First-principles data

DFT-r2SCAN predicts that the (110) surface of half-Heusler TaFeSb [F-43m] (6.2 Å film) has a work function of 4.18 eV.

rev-vdW-DF2 predicts that Ge8S4TeSe3 [Cm] has an electron effective mass of 0.24 m_e.

DFT-r2SCAN predicts that the (110) surface of B20 NiSi [P213] (9.5 Å film) has a density of states within about 0.2 eV of the Fermi level of 0.372 states/eV per atom.

SevenNet-l3i5 (machine-learned potential) gives the (0001) surface of geikielite (MgTiO3) [R-3] (18.5 Å film) a surface energy of 0.99 J/m2.

DFT-PBEsol gives a (111)-oriented surface of Te (tellurium) [Pm-3m] (3.6 Å thick layer) a mean distance to the nearest neighbour of 2.817 Å, a distance between the film's outermost nuclei of 1.148 Å and a shortest distance between two atoms of 2.817 Å.

DFT-PBE predicts that a (010)-oriented IrCoSi2 surface [Pmc21] (6.2 Å thick layer) has a surface energy of 2.68 J/m2.

PBE+D3(BJ) gives a Cl-for-S substitution (site 1 of 3) in NbSnS3Se [P3m1] (8.33% Cl doping) a lattice constant a of 3.586 Å, a lattice constant c of 11.66 Å, a mean distance from the doped site to its 3 nearest neighbours of 2.726 Å and a change in volume per atom of 2.500 %.

DFT-r2SCAN predicts that a film with its surfaces parallel to the (100) planes of AgIn (thickness: approx. 7 Å, indexing: ordered cell, substitution: Ga for outermost In) has a work function of 4.41 eV.